First-principles data

PET-OMAD-S (machine-learned potential) gives In2SbP [P-4m2] an energy of mixing from InP and InSb in the F-43m structure of 42.94 meV/atom.